Relaxed structures from a DFT study of H2O adsorbed on Rh(211) precovered with 1.7 (Cp) per nm²

They can include metastable forms and reference structures, such as a clean host or a free molecule. Learned potentials proposed many of the starting structures, and made any amorphous part.

A slab (C15H17ORh120), relaxed in rev-vdW-DF2 with the first 60 atoms held:
153
Lattice="13.4753 0 0 -2.6951 13.2031 0 0 0 25" pbc="T T F"
Rh 6.738 0 6
Rh -0.27 1.32 6
Rh 6.199 2.641 6
Rh -0.808 3.961 6
Rh 5.66 5.281 6
Rh -1.347 6.601 6
Rh 5.121 7.922 6
Rh -1.887 9.242 6
Rh 4.582 10.562 6
Rh -2.426 11.883 6
Rh 2.156 0.44 6.778
Rh 8.624 1.76 6.778
Rh 1.617 3.081 6.778
Rh 8.085 4.401 6.778
Rh 1.078 5.721 6.778
Rh 7.546 7.042 6.778
Rh 0.539 8.362 6.778
Rh 7.007 9.682 6.778
Rh 0 11.002 6.778
Rh 6.468 12.323 6.778
Rh 11.05 0.88 7.556
Rh 4.043 2.2 7.556
Rh 10.511 3.521 7.556
Rh 3.504 4.841 7.556
Rh 9.972 6.161 7.556
Rh 2.965 7.482 7.556
Rh 9.433 8.802 7.556
Rh 2.426 10.122 7.556
Rh 8.894 11.443 7.556
Rh 1.887 12.763 7.556
Rh 0 0 8.334
Rh 6.468 1.32 8.334
Rh -0.539 2.641 8.334
Rh 5.929 3.961 8.334
Rh -1.078 5.281 8.334
Rh 5.39 6.601 8.334
Rh -1.617 7.922 8.334
Rh 4.851 9.242 8.334
Rh -2.156 10.562 8.334
Rh 4.312 11.883 8.334
Rh 8.894 0.44 9.112
Rh 1.887 1.76 9.112
Rh 8.355 3.081 9.112
Rh 1.347 4.401 9.112
Rh 7.816 5.721 9.112
Rh 0.808 7.042 9.112
Rh 7.277 8.362 9.112
Rh 0.27 9.682 9.112
Rh 6.738 11.002 9.112
Rh -0.269 12.323 9.112
Rh 4.312 0.88 9.89
Rh 10.78 2.2 9.89
Rh 3.773 3.521 9.89
Rh 10.241 4.841 9.89
Rh 3.234 6.161 9.89
Rh 9.702 7.482 9.89
Rh 2.695 8.802 9.89
Rh 9.163 10.122 9.89
Rh 2.156 11.443 9.89
Rh 8.624 12.763 9.89
Rh 12.643 3.949 10.649
Rh 13.191 1.317 10.654
Rh 6.183 2.634 10.656
Rh 5.641 5.282 10.654
Rh 12.105 6.608 10.655
Rh 5.108 7.922 10.661
Rh 11.576 9.242 10.664
Rh 4.571 10.56 10.669
Rh 11.034 11.874 10.669
Rh 4.029 13.198 10.659
Rh 2.132 0.422 11.398
Rh 8.604 1.732 11.429
Rh 1.591 3.075 11.389
Rh 8.057 4.395 11.397
Rh 1.042 5.726 11.4
Rh 7.521 7.05 11.414
Rh 0.522 8.372 11.417
Rh 6.999 9.679 11.418
Rh -0.013 10.986 11.415
Rh 6.453 12.326 11.425
Rh 11.048 0.877 12.183
Rh 4.039 2.189 12.174
Rh 10.509 3.508 12.201
Rh 3.496 4.85 12.173
Rh 9.973 6.17 12.2
Rh 2.963 7.504 12.197
Rh 9.435 8.805 12.191
Rh 2.429 10.123 12.196
Rh 8.9 11.439 12.219
Rh 1.892 12.743 12.196
Rh 13.471 0.009 13.028
Rh 6.454 1.317 13.022
Rh 12.935 2.635 13.046
Rh 5.909 3.962 13.031
Rh 12.397 5.275 12.976
Rh 5.376 6.605 13.037
Rh -1.611 7.929 13.04
Rh 4.852 9.244 13.033
Rh -2.153 10.562 13.039
Rh 4.306 11.883 13.025
Rh 1.863 1.77 13.694
Rh 8.319 3.109 13.666
Rh 1.332 4.387 13.696
Rh 7.797 5.688 13.671
Rh 0.796 7.004 13.686
Rh 6.713 11 13.667
Rh -0.296 12.352 13.683
Rh 7.211 8.334 13.818
Rh 0.219 9.67 13.832
Rh 8.825 0.435 13.895
Rh 4.244 0.903 14.409
Rh 3.717 3.508 14.409
Rh 10.212 4.837 14.44
Rh 3.18 6.113 14.411
Rh 8.616 12.775 14.442
Rh 10.716 2.219 14.47
Rh 9.637 7.452 14.457
Rh 2.639 8.765 14.478
Rh 9.087 10.095 14.477
Rh 2.087 11.457 14.475
H 12.239 5.913 15.645
H 12.349 4.409 15.939
C 8.495 1.109 15.98
C 7.35 8.287 15.977
C 0.355 9.699 15.995
C 6.324 12.981 16.03
H 7.441 1.366 16.094
O 11.774 5.185 16.129
H 5.71 12.09 16.177
C 9.595 2.041 16.305
C 8.434 7.319 16.256
H 6.314 8.057 16.252
C 1.433 8.724 16.281
H -0.682 9.482 16.274
C 7.929 9.616 16.261
C 0.943 11.028 16.274
C 7.765 13.046 16.35
C 10.784 1.262 16.517
H 8.238 6.282 16.532
H 1.23 7.695 16.581
C 9.636 8.039 16.571
C 2.642 9.438 16.579
C 9.322 9.468 16.575
H 7.306 10.457 16.559
C 2.338 10.869 16.577
H 0.337 11.889 16.56
H 9.414 3.03 16.73
H 11.674 1.607 17.042
H 8.249 12.291 16.977
H 10.511 7.613 17.065
H 3.521 9.015 17.065
H 9.945 10.214 17.071
H 2.966 11.614 17.066

A slab (C15H17ORh120), relaxed in rev-vdW-DF2 with the first 60 atoms held:
153
Lattice="13.4753 0 0 -2.6951 13.2031 0 0 0 25" pbc="T T F"
Rh 6.738 0 6
Rh -0.27 1.32 6
Rh 6.199 2.641 6
Rh -0.808 3.961 6
Rh 5.66 5.281 6
Rh -1.347 6.601 6
Rh 5.121 7.922 6
Rh -1.887 9.242 6
Rh 4.582 10.562 6
Rh -2.426 11.883 6
Rh 2.156 0.44 6.778
Rh 8.624 1.76 6.778
Rh 1.617 3.081 6.778
Rh 8.085 4.401 6.778
Rh 1.078 5.721 6.778
Rh 7.546 7.042 6.778
Rh 0.539 8.362 6.778
Rh 7.007 9.682 6.778
Rh 0 11.002 6.778
Rh 6.468 12.323 6.778
Rh 11.05 0.88 7.556
Rh 4.043 2.2 7.556
Rh 10.511 3.521 7.556
Rh 3.504 4.841 7.556
Rh 9.972 6.161 7.556
Rh 2.965 7.482 7.556
Rh 9.433 8.802 7.556
Rh 2.426 10.122 7.556
Rh 8.894 11.443 7.556
Rh 1.887 12.763 7.556
Rh 0 0 8.334
Rh 6.468 1.32 8.334
Rh -0.539 2.641 8.334
Rh 5.929 3.961 8.334
Rh -1.078 5.281 8.334
Rh 5.39 6.601 8.334
Rh -1.617 7.922 8.334
Rh 4.851 9.242 8.334
Rh -2.156 10.562 8.334
Rh 4.312 11.883 8.334
Rh 8.894 0.44 9.112
Rh 1.887 1.76 9.112
Rh 8.355 3.081 9.112
Rh 1.347 4.401 9.112
Rh 7.816 5.721 9.112
Rh 0.808 7.042 9.112
Rh 7.277 8.362 9.112
Rh 0.27 9.682 9.112
Rh 6.738 11.002 9.112
Rh -0.269 12.323 9.112
Rh 4.312 0.88 9.89
Rh 10.78 2.2 9.89
Rh 3.773 3.521 9.89
Rh 10.241 4.841 9.89
Rh 3.234 6.161 9.89
Rh 9.702 7.482 9.89
Rh 2.695 8.802 9.89
Rh 9.163 10.122 9.89
Rh 2.156 11.443 9.89
Rh 8.624 12.763 9.89
Rh 13.191 1.32 10.651
Rh 6.183 2.633 10.655
Rh 12.644 3.957 10.658
Rh 5.641 5.281 10.654
Rh 12.107 6.603 10.664
Rh 5.107 7.923 10.661
Rh 11.576 9.24 10.662
Rh 4.571 10.56 10.669
Rh 11.033 11.873 10.667
Rh 4.028 13.197 10.66
Rh 2.132 0.421 11.398
Rh 8.604 1.73 11.427
Rh 1.591 3.077 11.386
Rh 8.055 4.394 11.398
Rh 1.044 5.726 11.397
Rh 7.519 7.052 11.413
Rh 0.522 8.372 11.415
Rh 6.999 9.678 11.419
Rh -0.013 10.986 11.415
Rh 6.453 12.326 11.426
Rh 11.05 0.877 12.183
Rh 4.039 2.188 12.175
Rh 10.508 3.504 12.192
Rh 3.495 4.849 12.173
Rh 9.972 6.174 12.193
Rh 2.962 7.502 12.196
Rh 9.435 8.806 12.193
Rh 2.43 10.123 12.196
Rh 8.899 11.441 12.22
Rh 1.892 12.742 12.199
Rh 13.47 0.012 13.014
Rh 6.453 1.315 13.024
Rh 12.936 2.634 13.038
Rh 5.905 3.96 13.026
Rh 12.39 5.276 13.034
Rh 5.375 6.605 13.037
Rh -1.611 7.93 13.033
Rh 4.854 9.245 13.032
Rh -2.154 10.563 13.04
Rh 4.308 11.883 13.027
Rh 1.865 1.77 13.691
Rh 8.31 3.103 13.667
Rh 1.328 4.386 13.692
Rh 7.786 5.692 13.67
Rh 0.795 7.005 13.68
Rh 6.714 11.001 13.668
Rh -0.294 12.35 13.688
Rh 7.217 8.329 13.82
Rh 0.219 9.671 13.832
Rh 8.831 0.442 13.896
Rh 4.245 0.902 14.412
Rh 3.714 3.507 14.409
Rh 10.18 4.831 14.395
Rh 3.181 6.113 14.409
Rh 8.614 12.778 14.443
Rh 10.723 2.235 14.469
Rh 9.645 7.439 14.465
Rh 2.641 8.763 14.472
Rh 9.091 10.093 14.477
Rh 2.091 11.453 14.477
H -2.422 11.934 15.673
C 8.514 1.132 15.986
C 7.358 8.275 15.979
C 0.364 9.69 15.997
C 6.315 12.993 16.035
H 0.729 0.12 16.093
H 7.465 1.41 16.1
H 5.682 12.115 16.18
C 9.633 2.041 16.312
C 8.456 7.325 16.27
H 6.324 8.03 16.252
C 1.432 8.704 16.276
H -0.676 9.482 16.274
C 7.914 9.613 16.257
C 0.959 11.013 16.284
C 7.756 13.029 16.352
C 10.807 1.236 16.513
H 7.276 10.447 16.543
O -2.104 12.429 16.463
H 8.273 6.29 16.559
H 1.219 7.674 16.565
C 9.645 8.068 16.578
C 2.647 9.408 16.576
C 9.309 9.493 16.58
C 2.352 10.841 16.579
H 0.342 11.863 16.576
H 9.472 3.025 16.755
H 11.713 1.562 17.021
H 8.242 12.265 16.965
H 10.537 7.664 17.058
H 3.523 8.976 17.06
H 9.912 10.249 17.085
H 2.989 11.58 17.066

A slab (C15H17ORh120), relaxed in rev-vdW-DF2 with the first 60 atoms held:
153
Lattice="13.4753 0 0 -2.6951 13.2031 0 0 0 25" pbc="T T F"
Rh 6.738 0 6
Rh -0.27 1.32 6
Rh 6.199 2.641 6
Rh -0.808 3.961 6
Rh 5.66 5.281 6
Rh -1.347 6.601 6
Rh 5.121 7.922 6
Rh -1.887 9.242 6
Rh 4.582 10.562 6
Rh -2.426 11.883 6
Rh 2.156 0.44 6.778
Rh 8.624 1.76 6.778
Rh 1.617 3.081 6.778
Rh 8.085 4.401 6.778
Rh 1.078 5.721 6.778
Rh 7.546 7.042 6.778
Rh 0.539 8.362 6.778
Rh 7.007 9.682 6.778
Rh 0 11.002 6.778
Rh 6.468 12.323 6.778
Rh 11.05 0.88 7.556
Rh 4.043 2.2 7.556
Rh 10.511 3.521 7.556
Rh 3.504 4.841 7.556
Rh 9.972 6.161 7.556
Rh 2.965 7.482 7.556
Rh 9.433 8.802 7.556
Rh 2.426 10.122 7.556
Rh 8.894 11.443 7.556
Rh 1.887 12.763 7.556
Rh 0 0 8.334
Rh 6.468 1.32 8.334
Rh -0.539 2.641 8.334
Rh 5.929 3.961 8.334
Rh -1.078 5.281 8.334
Rh 5.39 6.601 8.334
Rh -1.617 7.922 8.334
Rh 4.851 9.242 8.334
Rh -2.156 10.562 8.334
Rh 4.312 11.883 8.334
Rh 8.894 0.44 9.112
Rh 1.887 1.76 9.112
Rh 8.355 3.081 9.112
Rh 1.347 4.401 9.112
Rh 7.816 5.721 9.112
Rh 0.808 7.042 9.112
Rh 7.277 8.362 9.112
Rh 0.27 9.682 9.112
Rh 6.738 11.002 9.112
Rh -0.269 12.323 9.112
Rh 4.312 0.88 9.89
Rh 10.78 2.2 9.89
Rh 3.773 3.521 9.89
Rh 10.241 4.841 9.89
Rh 3.234 6.161 9.89
Rh 9.702 7.482 9.89
Rh 2.695 8.802 9.89
Rh 9.163 10.122 9.89
Rh 2.156 11.443 9.89
Rh 8.624 12.763 9.89
Rh 6.182 2.627 10.65
Rh 5.637 5.286 10.646
Rh 13.195 1.316 10.661
Rh 12.645 3.953 10.657
Rh 12.105 6.598 10.656
Rh 5.107 7.924 10.655
Rh 11.571 9.244 10.665
Rh 4.568 10.561 10.669
Rh 11.036 11.88 10.665
Rh 4.038 13.2 10.655
Rh 2.14 0.417 11.431
Rh 8.613 1.733 11.426
Rh 1.597 3.066 11.394
Rh 8.051 4.393 11.402
Rh 1.047 5.713 11.39
Rh 7.516 7.051 11.416
Rh 0.518 8.369 11.391
Rh 6.987 9.678 11.426
Rh -0.02 11.017 11.423
Rh 6.452 12.326 11.432
Rh 11.054 0.877 12.187
Rh 4.042 2.179 12.204
Rh 10.512 3.502 12.193
Rh 3.502 4.826 12.182
Rh 9.969 6.173 12.191
Rh 2.959 7.491 12.174
Rh 9.431 8.807 12.192
Rh 2.421 10.151 12.206
Rh 8.896 11.441 12.217
Rh 1.89 12.762 12.184
Rh 0 0.003 13.023
Rh 6.465 1.314 13.018
Rh -0.54 2.64 13.037
Rh 5.91 3.956 12.981
Rh 12.392 5.279 13.035
Rh 5.373 6.602 13.042
Rh 11.857 7.919 13.029
Rh 4.84 9.239 13.037
Rh 11.316 10.56 13.029
Rh 4.301 11.896 13.026
Rh 1.869 1.799 13.681
Rh 8.315 3.105 13.675
Rh 1.335 4.402 13.692
Rh 7.786 5.69 13.677
Rh 0.781 7.029 13.688
Rh 0.255 9.642 13.673
Rh 6.709 11.001 13.671
Rh 7.215 8.328 13.82
Rh 8.83 0.443 13.903
Rh -0.324 12.309 13.89
Rh 4.29 0.891 14.443
Rh 10.181 4.832 14.396
Rh 3.156 6.161 14.404
Rh 2.64 8.75 14.41
Rh 8.617 12.775 14.444
Rh 10.725 2.233 14.475
Rh 3.736 3.55 14.46
Rh 9.644 7.439 14.463
Rh 9.086 10.096 14.475
Rh 2.126 11.397 14.47
H 6.031 3.857 15.581
C 8.517 1.123 15.993
C 7.361 8.279 15.982
C -0.309 11.584 15.998
C -0.509 13.001 16.009
C 6.327 12.987 16.038
H 1.218 0.286 16.135
H 7.467 1.391 16.116
H -1.101 10.843 16.113
O 5.246 3.943 16.184
H 5.122 4.914 16.246
H 5.701 12.106 16.186
C 3.47 0.452 16.332
C 9.63 2.04 16.316
C 8.465 7.335 16.271
H 6.329 8.039 16.262
C 7.913 9.62 16.255
C 1.105 11.314 16.332
C 7.77 13.033 16.354
C 10.81 1.244 16.517
H 7.271 10.45 16.542
C 1.756 12.593 16.507
H 8.29 6.299 16.567
C 9.652 8.082 16.573
C 9.309 9.504 16.572
H 9.464 3.025 16.756
H 1.414 10.399 16.841
H 3.514 1.393 16.889
H 11.71 1.583 17.028
H 10.55 7.683 17.045
H 8.244 12.271 16.98
H 2.711 12.733 17.01
H 9.911 10.262 17.076
